DFT results

alpha-Al2O3, F-on-O substitution next to the H interstitial, charge -2, atom: Al with 1 H at 1.54 Å, 1 F at 1.83 Å and 3 O at 1.86 to 2.31 Å, 1.3 Å from the defect by r2SCAN (remark: leaves out electrons in basins with no nucleus) → ground-state Bader charge of Al 2.33 e, Bader charge difference Δq of Al (defective minus pristine crystal) -0.18 e